r2SCAN predicts that an O atom (bonded to 1 In and 3 Zn; 3.44 Å from the defect) at interstitial H (charge +1; as a hydroxyl; nearest metals Zn at 2.2 Å, Zn at 2.4 Å, In at 2.5 Å, Ga at 2.7 Å and Ga at 2.8 Å) in amorphous InGaZnO4 (remark: such values missed their lab check; a learned potential made the glass) has a quadrupole coupling C_Q of ¹⁷O of 2.51 MHz and a field-gradient asymmetry η of 0.84.